AcAgBaO3 (Pmmn) was studied in an independent-particle absorption spectrum (r²SCAN, shifted to HSE06's gap), where its electronic permittivity by independent particles equals 4.53, its long-wave birefringence by independent particles equals 0.140, its long-wave refractive index by independent particles equals 2.13, its spread of the onset of absorption between polarisations equals 0.90 eV and its computed height of the onset of absorption above the band gap equals 0.35 eV.
BaP2Pa (Fd-3m) was studied in DFT (r2SCAN), where its computed band gap equals 0.0 eV.
F3InSn (R3m) was studied in r²SCAN with independent particles and HSE06's gap, at 589 nm, where its birefringence at 589 nm, if that lies below the direct gap equals 0.697 and its refractive index at 589 nm, if that lies below the direct gap equals 2.36.
InTe (R3m) was studied in r²SCAN+rVV10, where its density equals 5.63 g/cm³, its energy above competing phases equals -41 meV/atom and its cohesive energy equals 3.01 eV/atom. When InTe (tetragonal, I4/mcm) is measured, the density is 6.29 g/cm³.
AuNiSr4 (Pmc21) was studied in DFT (r2SCAN), where its volume equals 33 Å³ per atom.
Ag2Cl4KNa (Cmmm) was studied in DFT (r2SCAN), where its energy of formation equals -1.4 eV per atom.
B4MgO7 (R-3) was studied in DD-RSH-CAM, where its computed band gap equals 10.1 eV.
half-Heusler IrSnTi was studied in DFT (r2SCAN), where its density equals 10.14 g/cm³, its cohesive energy equals 5.69 eV/atom and its states at Fermi level equals 0.86 per eV per atom.